First-principles data

Task: estimate the LC-ωPBE + transition-state theory with a kT/h prefactor result for non-defect Si-O bond near the interface of a-SiO2 covered by a-HfO2 (1.3 Å into the amorphous SiO2 from interface 1, total charge 0, reaction: Si-O + a free H atom → Si• + H-O) (remark: one path at one site in one model; the bonds that change differ from those named; the path may cross electronic states; an end point may not be fully relaxed; more than one step, with one saddle converged; not checked against measurements).
Answer: lg(kf/s⁻¹), ZPE-corrected, at 125 °C -15.6 and lg(kf/s⁻¹), ZPE-corrected, at 400 °C -3.7

Task: estimate the HISS + transition-state theory with a kT/h prefactor result for a threefold-coordinated N with a dangling bond (bonded to three Ga) near SiO2/GaN interfaces on polar GaN faces (1.0 Å into the GaN from interface 2, the N face, (000-1), of GaN against SiO2, total charge 0, reaction: N• + H2 → N-H + H) (remark: one path at one site in one model; the reactants have a lower arrangement; not checked against measurements).
Answer: lg(kf/s⁻¹), ZPE-corrected, at 125 °C 7.1 and lg(kf/s⁻¹), ZPE-corrected, at 400 °C 9.7

Task: estimate the r2SCAN + transition-state theory with a kT/h prefactor result for a Ga dangling bond (two As and one O neighbours) near the interface of Al2O3 on Ga-terminated GaAs(001) (0.8 Å into the GaAs from interface 1, the upper cation-terminated (001) face of GaAs against Al2O3, total charge 0, reaction: Ga-H → H in one of that atom's back bonds) (remark: one path at one site in one model; not checked against measurements).
Answer: lg(kf/s⁻¹), ZPE-corrected, at 125 °C -9.0, lg(kf/s⁻¹), ZPE-corrected, at 400 °C 0.2, log10 k_−1 (k_−1 in s⁻¹, reverse step, ZPE-corrected) at 125 °C 9.9 and log10 k_−1 (k_−1 in s⁻¹, reverse step, ZPE-corrected) at 400 °C 11.4

Q: What does RPBE + transition-state theory with a kT/h prefactor give for an N dangling bond (backed by two Si) near the interface of Si3N4 on the polar faces of Al0.25Ga0.75N (2.7 Å into the amorphous Si3N4 from interface 1, the metal face, (0001), of Al0.25Ga0.75N against Si3N4, total charge 0, reaction: N• + H2 → N-H + H) (remark: one path at one site in one model; the released atom ends up bonded, not free; not checked against measurements)?
A: The lg(kf/s⁻¹), ZPE-corrected, at 125 °C is 10.8, the lg(kf/s⁻¹), ZPE-corrected, at 400 °C is 11.9, the log10 k_−1 (k_−1 in s⁻¹, reverse step, ZPE-corrected) at 125 °C is -4.8 and the log10 k_−1 (k_−1 in s⁻¹, reverse step, ZPE-corrected) at 400 °C is 2.7.

Task: estimate the r2SCAN+rVV10 + transition-state theory with a kT/h prefactor result for a near-interface Si dangling bond with three Si back-bonds at Al2O3/Si(001) (0.9 Å into the Si from interface 1, the upper (001) face of Si against Al2O3, total charge 0, reaction: Si-H + H2O → Si-OH + H2) (remark: one path at one site in one model; a route with other bond changes is lower; not checked against measurements).
Answer: lg(kf/s⁻¹), ZPE-corrected, at 125 °C -5.4, lg(kf/s⁻¹), ZPE-corrected, at 400 °C 2.3, log10 k_−1 (k_−1 in s⁻¹, reverse step, ZPE-corrected) at 125 °C -10.6 and log10 k_−1 (k_−1 in s⁻¹, reverse step, ZPE-corrected) at 400 °C -0.7

Q: What does HISS + transition-state theory with a kT/h prefactor give for oxygen vacancy near the a-HfO2/a-InGaZnO4 interface (2.0 Å into the amorphous InGaZnO4 from interface 2, total charge +1, reaction: H in the O vacancy → the vacancy + H on a nearby anion) (remark: one path at one site in one model; the reactants have a lower arrangement; not checked against measurements)?
A: The lg(kf/s⁻¹), ZPE-corrected, at 125 °C is -3.2 and the lg(kf/s⁻¹), ZPE-corrected, at 400 °C is 3.6.

Task: estimate the r2SCAN+rVV10 + transition-state theory with a kT/h prefactor result for a regular In-O bond near the interface of amorphous HfO2 on amorphous In3GaZn2O8 (2.3 Å into the amorphous In3GaZn2O8 from interface 1, total charge 0, reaction: In-O + H2 → In-H + H-O) (remark: one path at one site in one model; the bonds that change differ from those named; not checked against measurements).
Answer: lg(kf/s⁻¹), ZPE-corrected, at 125 °C -0.5, lg(kf/s⁻¹), ZPE-corrected, at 400 °C 5.2, log10 k_−1 (k_−1 in s⁻¹, reverse step, ZPE-corrected) at 125 °C 9.1 and log10 k_−1 (k_−1 in s⁻¹, reverse step, ZPE-corrected) at 400 °C 10.9

Q: What does RPBE + transition-state theory with a kT/h prefactor give for an O monovacancy near the interface of ZnO(11-20) capped with amorphous Al2O3 (0.5 Å into the ZnO from interface 1, total charge 0, reaction: the O vacancy + H2 → 2 H on its cations) (remark: one path at one site in one model; the H2 is bound to the site; not checked against measurements)?
A: The lg(kf/s⁻¹), ZPE-corrected, at 125 °C is 4.2, the lg(kf/s⁻¹), ZPE-corrected, at 400 °C is 8.0, the log10 k_−1 (k_−1 in s⁻¹, reverse step, ZPE-corrected) at 125 °C is -3.7 and the log10 k_−1 (k_−1 in s⁻¹, reverse step, ZPE-corrected) at 400 °C is 3.3.

Task: estimate the r2SCAN + transition-state theory with a kT/h prefactor result for an O vacancy near the interface of La-doped HfO2/SiO2 on Si(001) (4.8 Å into the amorphous HfO2 from interface 2, the first interface of SiO2 with HfO2, total charge +1, reaction: H in the O vacancy → the vacancy + H on a nearby anion) (remark: one path at one site in one model; not checked against measurements).
Answer: lg(kf/s⁻¹), ZPE-corrected, at 125 °C -20.5 and lg(kf/s⁻¹), ZPE-corrected, at 400 °C -6.6

Q: What does HSE06 + transition-state theory with a kT/h prefactor give for oxygen vacancy near the a-HfO2/a-Al2O3 interface (0.9 Å into the amorphous Al2O3 from interface 1, total charge +1, reaction: H in the O vacancy → the vacancy + H on a nearby anion) (remark: one path at one site in one model; not checked against measurements)?
A: The lg(kf/s⁻¹), ZPE-corrected, at 125 °C is -25.0 and the lg(kf/s⁻¹), ZPE-corrected, at 400 °C is -9.3.

Q: What does r2SCAN+rVV10 + transition-state theory with a kT/h prefactor give for a Ge dangling bond (backed by three O) near the interface of GeO2 on Ge(111) (5.9 Å into the amorphous GeO2 from interface 2, total charge 0, reaction: Ge• + H2 → Ge-H + H) (remark: one path at one site in one model; not checked against measurements)?
A: The lg(kf/s⁻¹), ZPE-corrected, at 125 °C is 0.7 and the lg(kf/s⁻¹), ZPE-corrected, at 400 °C is 5.9.

Task: estimate the HSE06 + transition-state theory with a kT/h prefactor result for a near-interface Si dangling bond with one Si–Si and two Si–O back bonds in a stack of SiO2 on Si0.75Ge0.25(110) coherently strained to Si (1.4 Å into the amorphous SiO2 from interface 1, total charge 0, reaction: Si-H + HF → Si-F + H2) (remark: one path at one site in one model; not checked against measurements).
Answer: lg(kf/s⁻¹), ZPE-corrected, at 125 °C -5.0 and lg(kf/s⁻¹), ZPE-corrected, at 400 °C 2.6

Q: What does LC-ωPBE + transition-state theory with a kT/h prefactor give for a Si dangling bond (backed by three O) near the interface of SiO2 on the polar faces of 4H-SiC (4.6 Å into the amorphous SiO2 from interface 1, the Si face, (0001), of 4H-SiC against SiO2, total charge 0, reaction: Si• + H2 → Si-H + H) (remark: one path at one site in one model; the same calculation in HSE06 missed its lab check)?
A: The lg(kf/s⁻¹), ZPE-corrected, at 125 °C is 7.8, the lg(kf/s⁻¹), ZPE-corrected, at 400 °C is 10.1, the log10 k_−1 (k_−1 in s⁻¹, reverse step, ZPE-corrected) at 125 °C is 10.1 and the log10 k_−1 (k_−1 in s⁻¹, reverse step, ZPE-corrected) at 400 °C is 11.5.

Q: What does HISS + transition-state theory with a kT/h prefactor give for oxygen vacancy near the a-HfO2/a-InGa3Zn2O8 interface (5.5 Å into the amorphous HfO2 from interface 2, total charge +2, reaction: H in the O vacancy + H on a nearby anion → the vacancy + H2) (remark: one path at one site in one model; not checked against measurements)?
A: The lg(kf/s⁻¹), ZPE-corrected, at 125 °C is -10.2 and the lg(kf/s⁻¹), ZPE-corrected, at 400 °C is -0.6.

Task: estimate the HISS + transition-state theory with a kT/h prefactor result for an O vacancy near the a-Al2O3/c-In2O3(001) (bixbyite) interface (0.1 Å into the bixbyite In2O3 from interface 2, total charge 0, reaction: the O vacancy + H2 → 2 H on its cations) (remark: one path at one site in one model; may include a change elsewhere in the stack; more than one step, with one saddle converged; not checked against measurements).
Answer: lg(kf/s⁻¹), ZPE-corrected, at 125 °C -2.8, lg(kf/s⁻¹), ZPE-corrected, at 400 °C 3.8, log10 k_−1 (k_−1 in s⁻¹, reverse step, ZPE-corrected) at 125 °C -11.1 and log10 k_−1 (k_−1 in s⁻¹, reverse step, ZPE-corrected) at 400 °C -1.0

Q: What does r2SCAN + transition-state theory with a kT/h prefactor give for a threefold-coordinated N with a dangling bond (bonded to three Ga) near Si3N4/GaN interfaces on polar GaN faces (0.9 Å into the GaN from interface 2, the N face, (000-1), of GaN against Si3N4, total charge 0, reaction: N• + H2 → N-H + H) (remark: one path at one site in one model; the released atom ends up bonded, not free; an end point may not be fully relaxed; not checked against measurements)?
A: The lg(kf/s⁻¹), ZPE-corrected, at 125 °C is 10.6, the lg(kf/s⁻¹), ZPE-corrected, at 400 °C is 11.8, the log10 k_−1 (k_−1 in s⁻¹, reverse step, ZPE-corrected) at 125 °C is 4.5 and the log10 k_−1 (k_−1 in s⁻¹, reverse step, ZPE-corrected) at 400 °C is 8.2.

Q: What does HISS + transition-state theory with a kT/h prefactor give for non-defect O atom near the interface of a-InGaZnO4 with an a-SiO2 overlayer (2.2 Å into the amorphous InGaZnO4 from interface 1, total charge +1, reaction: O-H → H on another O, sought towards the channel's middle) (remark: one path at one site in one model; not checked against measurements)?
A: The lg(kf/s⁻¹), ZPE-corrected, at 125 °C is 6.3 and the lg(kf/s⁻¹), ZPE-corrected, at 400 °C is 9.2.

Q: What does RPBE + transition-state theory with a kT/h prefactor give for non-defect In-O bond near the interface of a-In3GaZn2O8 covered by a-Al2O3 (3.3 Å into the amorphous In3GaZn2O8 from interface 2, total charge 0, reaction: among the atoms of In-O + HF, a step that breaks Zn-O and O-H and forms Zn-O, Zn-O and O-H) (remark: one path at one site in one model; a more direct path may be much lower; not checked against measurements)?
A: The lg(kf/s⁻¹), ZPE-corrected, at 125 °C is 0.3, the lg(kf/s⁻¹), ZPE-corrected, at 400 °C is 5.7, the log10 k_−1 (k_−1 in s⁻¹, reverse step, ZPE-corrected) at 125 °C is -1.9 and the log10 k_−1 (k_−1 in s⁻¹, reverse step, ZPE-corrected) at 400 °C is 4.4.

Task: estimate the RPBE + transition-state theory with a kT/h prefactor result for a regular Al-O bond near the interface of amorphous Al2O3 on amorphous SiO2 (0.6 Å into the amorphous Al2O3 from interface 1, total charge 0, reaction: Al-O + H2 → Al-H + H-O) (remark: one path at one site in one model; not checked against measurements).
Answer: lg(kf/s⁻¹), ZPE-corrected, at 125 °C -11.9, lg(kf/s⁻¹), ZPE-corrected, at 400 °C -1.5, log10 k_−1 (k_−1 in s⁻¹, reverse step, ZPE-corrected) at 125 °C 3.8 and log10 k_−1 (k_−1 in s⁻¹, reverse step, ZPE-corrected) at 400 °C 7.8

Task: estimate the HSE06 + transition-state theory with a kT/h prefactor result for oxygen vacancy near the a-Al2O3/a-InGaZn4O7 interface (0.7 Å into the amorphous Al2O3 from interface 1, total charge +1, reaction: H in the O vacancy → the vacancy + H on a nearby anion) (remark: one path at one site in one model; not checked against measurements).
Answer: lg(kf/s⁻¹), ZPE-corrected, at 125 °C -8.4 and lg(kf/s⁻¹), ZPE-corrected, at 400 °C 0.6

Task: estimate the r2SCAN+rVV10 + transition-state theory with a kT/h prefactor result for threefold-coordinated Si atom bonded to two Si and one O, close to the HfO2/Si(001) interface (0.4 Å into the Si from interface 1, the upper (001) face of Si against HfO2, total charge 0, reaction: Si• + H2 → Si-H + H) (remark: one path at one site in one model; the released atom ends up bonded, not free; the same calculation in HSE06 missed its lab check).
Answer: lg(kf/s⁻¹), ZPE-corrected, at 125 °C 5.6 and lg(kf/s⁻¹), ZPE-corrected, at 400 °C 8.8

Q: What does r2SCAN + transition-state theory with a kT/h prefactor give for an O vacancy near the interface of HfO2/SiO2 on Si0.5Ge0.5(001) strained to Si (0.3 Å into the Si0.5Ge0.5 from interface 1, the upper (001) face of Si0.5Ge0.5 against SiO2, total charge 0, reaction: Si-Si + H2 → Si-H + H-Si) (remark: one path at one site in one model; not checked against measurements)?
A: The lg(kf/s⁻¹), ZPE-corrected, at 125 °C is -16.5, the lg(kf/s⁻¹), ZPE-corrected, at 400 °C is -4.3, the log10 k_−1 (k_−1 in s⁻¹, reverse step, ZPE-corrected) at 125 °C is -4.9 and the log10 k_−1 (k_−1 in s⁻¹, reverse step, ZPE-corrected) at 400 °C is 2.6.

Q: What does HSE06 + transition-state theory with a kT/h prefactor give for oxygen vacancy near the interface of (0001)-oriented Al0.25Ga0.75N with Al2O3 (0.8 Å into the amorphous Al2O3 from interface 1, the Ga face, (0001), of Al0.25Ga0.75N against Al2O3, total charge +1, reaction: H in the O vacancy → the vacancy + H on a nearby anion) (remark: one path at one site in one model; not checked against measurements)?
A: The lg(kf/s⁻¹), ZPE-corrected, at 125 °C is -11.7, the lg(kf/s⁻¹), ZPE-corrected, at 400 °C is -1.4, the log10 k_−1 (k_−1 in s⁻¹, reverse step, ZPE-corrected) at 125 °C is 6.2 and the log10 k_−1 (k_−1 in s⁻¹, reverse step, ZPE-corrected) at 400 °C is 9.2.

Task: estimate the HSE06 + transition-state theory with a kT/h prefactor result for an O vacancy near the interface of amorphous ZrO2 on amorphous SiO2 (5.4 Å into the amorphous SiO2 from interface 1, total charge 0, reaction: Si-Si + H2 → Si-H + H-Si) (remark: one path at one site in one model; may include a change elsewhere in the stack; not checked against measurements).
Answer: lg(kf/s⁻¹), ZPE-corrected, at 125 °C -17.5, lg(kf/s⁻¹), ZPE-corrected, at 400 °C -4.9, log10 k_−1 (k_−1 in s⁻¹, reverse step, ZPE-corrected) at 125 °C -15.9 and log10 k_−1 (k_−1 in s⁻¹, reverse step, ZPE-corrected) at 400 °C -3.9

Q: What does r2SCAN + transition-state theory with a kT/h prefactor give for a single O vacancy near where Al2O3 meets the As-terminated (001) face of In0.5Ga0.5As (1.0 Å into the amorphous Al2O3 from interface 1, the upper As-terminated (001) face of In0.5Ga0.5As against Al2O3, total charge +1, reaction: H in the O vacancy → the vacancy + H on a nearby anion) (remark: one path at one site in one model; more than one step, with one saddle converged; not checked against measurements)?
A: The lg(kf/s⁻¹), ZPE-corrected, at 125 °C is -12.6, the lg(kf/s⁻¹), ZPE-corrected, at 400 °C is -2.0, the log10 k_−1 (k_−1 in s⁻¹, reverse step, ZPE-corrected) at 125 °C is 9.6 and the log10 k_−1 (k_−1 in s⁻¹, reverse step, ZPE-corrected) at 400 °C is 11.2.

Q: What does RPBE + transition-state theory with a kT/h prefactor give for non-defect In-O bond near the interface of a-InGaZnO4 covered by a-Al2O3 (2.0 Å into the amorphous InGaZnO4 from interface 1, total charge 0, reaction: In-O + H2O → In-OH + H-O) (remark: one path at one site in one model; the bonds that change differ from those named; not checked against measurements)?
A: The lg(kf/s⁻¹), ZPE-corrected, at 125 °C is 9.0, the lg(kf/s⁻¹), ZPE-corrected, at 400 °C is 10.9, the log10 k_−1 (k_−1 in s⁻¹, reverse step, ZPE-corrected) at 125 °C is 7.7 and the log10 k_−1 (k_−1 in s⁻¹, reverse step, ZPE-corrected) at 400 °C is 10.0.

Task: estimate the HISS + transition-state theory with a kT/h prefactor result for near-interface Si dangling bond (back bonds: 2 N, 1 O) in Si4O5N2 on Si(001) (1.9 Å into the amorphous Si4O5N2 from interface 1, total charge 0, reaction: Si-H + HF → Si-F + H2) (remark: one path at one site in one model; not checked against measurements).
Answer: lg(kf/s⁻¹), ZPE-corrected, at 125 °C -9.1, lg(kf/s⁻¹), ZPE-corrected, at 400 °C 0.1, log10 k_−1 (k_−1 in s⁻¹, reverse step, ZPE-corrected) at 125 °C -24.3 and log10 k_−1 (k_−1 in s⁻¹, reverse step, ZPE-corrected) at 400 °C -8.9

Task: estimate the HSE06 + transition-state theory with a kT/h prefactor result for the Si dangling bond with one back bond each to Ge, O and Si near the SiO2/Si0.5Ge0.5(001) interface (Si0.5Ge0.5 strained to Si) (0.7 Å into the Si0.5Ge0.5 from interface 2, total charge +1, reaction: among the atoms of Si-H + H in a bond of the channel, a step that breaks Si-H and Si-H and forms Si-Si and H-H) (remark: one path at one site in one model; a more direct path may be much lower; the H2 is bound to the site; this method missed its lab check).
Answer: lg(kf/s⁻¹), ZPE-corrected, at 125 °C 1.3, lg(kf/s⁻¹), ZPE-corrected, at 400 °C 6.3, log10 k_−1 (k_−1 in s⁻¹, reverse step, ZPE-corrected) at 125 °C 6.0 and log10 k_−1 (k_−1 in s⁻¹, reverse step, ZPE-corrected) at 400 °C 9.1

Task: estimate the HSE06 + transition-state theory with a kT/h prefactor result for oxygen vacancy near the a-ZrO2/a-Al2O3 interface (0.1 Å into the amorphous Al2O3 from interface 1, total charge +1, reaction: H in the O vacancy → the vacancy + H on a nearby anion) (remark: one path at one site in one model; not checked against measurements).
Answer: lg(kf/s⁻¹), ZPE-corrected, at 125 °C -13.1 and lg(kf/s⁻¹), ZPE-corrected, at 400 °C -2.2

Task: estimate the HISS + transition-state theory with a kT/h prefactor result for a near-interface N-Si2 dangling bond in the Si3N4/Si(001) system (0.4 Å into the Si from interface 1, total charge 0, reaction: N• + H2 → N-H + H) (remark: one path at one site in one model; the released atom ends up bonded, not free; the reactants have a lower arrangement; not checked against measurements).
Answer: lg(kf/s⁻¹), ZPE-corrected, at 125 °C 8.7 and lg(kf/s⁻¹), ZPE-corrected, at 400 °C 10.7

Task: estimate the HISS + transition-state theory with a kT/h prefactor result for a Si dangling bond back-bonded to three O atoms near the Si(001)/SiO2 interface, model 3 (3.6 Å into the amorphous SiO2 from interface 2, total charge 0, reaction: Si-H + HF → Si-F + H2) (remark: one path at one site in one model; more than one step, with one saddle converged; not checked against measurements).
Answer: lg(kf/s⁻¹), ZPE-corrected, at 125 °C -9.0, lg(kf/s⁻¹), ZPE-corrected, at 400 °C 0.2, log10 k_−1 (k_−1 in s⁻¹, reverse step, ZPE-corrected) at 125 °C -22.7 and log10 k_−1 (k_−1 in s⁻¹, reverse step, ZPE-corrected) at 400 °C -7.9

Task: estimate the HISS + transition-state theory with a kT/h prefactor result for V_O near the a-Al2O3/β-Ga2O3(-201) interface (6.0 Å into the β-Ga2O3 from interface 1, total charge +1, reaction: H in the O vacancy → the vacancy + H on a nearby anion) (remark: one path at one site in one model; not checked against measurements).
Answer: lg(kf/s⁻¹), ZPE-corrected, at 125 °C -12.9, lg(kf/s⁻¹), ZPE-corrected, at 400 °C -2.1, log10 k_−1 (k_−1 in s⁻¹, reverse step, ZPE-corrected) at 125 °C 5.0 and log10 k_−1 (k_−1 in s⁻¹, reverse step, ZPE-corrected) at 400 °C 8.5